Crystal & Space group & System & Functional & Remark & γ_surf [J/m²] \\
\hline
BNO4 & P21 & (10-2) surface & r2SCAN+rVV10 & perhaps lowered by a distortion & 0.18 \\
ScPd4Ga3 & R3 & (01-12) surface & r2SCAN & - & 1.47 \\